Computed values

Q: What does DFT-PBEsol give for a (100)-oriented Nb2HfB4 surface (Immm, orthorhombic) (slab thickness = 7.9 Å)?
A: The E_surf is 3.66 J/m2.